DFT results

rhombohedral LaPtZnGa (space group R3m) / PET-OMAD-S (machine-learned potential) / C44 25.92 GPa / Poisson's ratio (Hill) 0.392 / longitudinal sound velocity vl (polycrystalline) 3.502 km/s / transverse elastic wave velocity in the polycrystal 1.474 km/s / Debye temperature derived from elastic moduli 180.6 K
cubic Sr2PbZrO6 (space group Fm-3m) / MACE-MPA-0 (machine-learned potential) (remark: without LO-TO splitting) / maximum zone-center phonon frequency (no LO-TO splitting) 764 cm^-1
hexagonal ZnSe (space group P6_3/mmc) / PBE+D3 / total energy per atom referenced to the zinc-blende (B3) structure 293.4 meV atom⁻¹
Zr4Co4Sb3P (space group P-43m) / PET-OMat-S (machine-learned potential) / lowest zone-centre optic mode frequency (negative when imaginary) 97.44 cm^-1
orthorhombic Ta4NiAl11 (space group C222) / DFT-LDA / formation energy -0.3 eV per atom
K6CdCl8 (space group Fm-3m) / PET-MAD-S 1.6 (machine-learned potential) / bulk modulus B0 18 GPa
MgCl2, freestanding sheet / HSE06 hybrid DFT / valence band maximum below the vacuum level 9.2 eV
monoclinic TiSi3O8 (space group C2/m) / DFT (PBE) / hole effective mass (harmonic mean over directions) 1.528 m0
monoclinic Hf3Zr3N4O6 (space group Cm), uniaxially strained by +2% along [010] / TPSS / computed E_gap 3.0 eV
monoclinic HfZr6TiN8 (space group P2/m), uniaxially strained by -1.5% along [010] / DFT (PBEsol) / D(E) averaged from about 0.4 eV below to about 0.4 eV above EF 0.324 states/eV per atom / E_strain 3.159 meV atom⁻¹ / uniaxial tensile stress (negative in compression) -5.816 GPa
MoW2S3Se3, freestanding sheet / HSE06 hybrid DFT (remark: doubtful) / valence band maximum below the vacuum level 6.2 eV
WSTe (space group P-3m1) / PBE+D3(BJ) / mean atomic volume 21 A^3/atom